| formula | case | method | remark | transition level above valence band of In0.5Ga0.5As (-1/-2) [eV] |
|---|---|---|---|---|
| an As dangling bond (backed by one As, one Ga and one In) with added SH near the interface of Al2O3 on As-terminated In0.5Ga0.5As(001) | 1.3 Å into the In0.5Ga0.5As from interface 2, the lower As-terminated (001) face of In0.5Ga0.5As against Al2O3 | DFT-r2SCAN | one site in one model; one charge is only metastable; a lower structure may be missing; the passivant doesn't stay bonded at the defect; the defect moves or rebonds away from this site; its depth differs with its charge; the same calculation in HSE06 missed its lab check | 0.29 |